Computed values

Within rMS-RPBEl, SrO(10-11) (space group P63/mmc) (slab thickness = 9.0 Å) is found to have a valence band maximum below the vacuum level of 4.2 eV.

The (11-20) surface of SrTe (space group P63/mmc) (11.5 Å film) was studied in HSE06 hybrid DFT, where its valence band maximum below the vacuum level equals 5.0 eV.

Within HSE06 hybrid DFT, the (110) surface of CdSiN2 (space group I-42d) (10.1 Å film) is found to have a valence band maximum below the vacuum level of 6.2 eV.

Within DFT (PBEsol), the (010) surface of Sn2STe (space group Pmc21) (4.6 Å film) is found to have a valence band maximum below the vacuum level of 5.2 eV.

In4GaP4Sb(010) (space group Imm2) (slab thickness = 4.2 Å) was studied in HISS+SOC, where its valence band maximum below the vacuum level equals 5.1 eV.

post-perovskite MgGeO3(110) (space group Cmcm) (slab thickness = 5.4 Å) was studied in r2SCAN meta-GGA, where its valence band maximum below the vacuum level equals 6.2 eV.

Cu2HfSSe2(001) (space group C2/m) (slab thickness = 6.6 Å) was studied in HISS, where its valence band maximum below the vacuum level equals 5.2 eV.

Within HSE06 hybrid DFT, CuIn2AsS2(100) (space group I-4m2) (slab thickness = 10.2 Å) is found to have a valence band maximum below the vacuum level of 4.7 eV.

BaOsF6(11-20) (space group R-3) (slab thickness = 11.2 Å) was studied in HSE06 hybrid DFT, where its valence band maximum below the vacuum level equals 6.7 eV.

A (10-11)-oriented film of ZrGe2O6 (about 12 Å thick, orientation given in the ordered crystal's axes, with selenium in place of the outermost oxygen) was studied in DFT-LDA, where its valence band maximum below the vacuum level equals 6.1 eV.

A (110) film of CsH2N (about 10 Å thick (on the ordered crystal's own axes), with Li for the outermost H) was studied in HSE12, where its valence band maximum below the vacuum level equals 1.8 eV.

The (11-20) surface of CsRbAuCl (space group R3m) (14.4 Å film) was studied in HSE06 hybrid DFT, where its valence band maximum below the vacuum level equals 4.7 eV.

FrKI2(10-10) (space group R-3m) (slab thickness = 9.0 Å) was studied in HSE06 hybrid DFT, where its valence band maximum below the vacuum level equals 5.7 eV.

A (010) film of Ba3In2Bi4 (about 7 Å thick (on the ordered crystal's own axes)) was studied in HSE06 hybrid DFT (remark: doubtful: this k-mesh is coarse for a metal), where its valence band maximum below the vacuum level equals 3.5 eV.

Within DFT (PBEsol), the (11-20) surface of hexagonal Gd2O2S (space group P-3m1) (3.8 Å film) is found to have a valence band maximum below the vacuum level of 4.8 eV.

Within vdW-DF-cx, Ba4SnF10(101) (space group I4/m) (slab thickness = 10.3 Å) is found to have a valence band maximum below the vacuum level of 4.8 eV.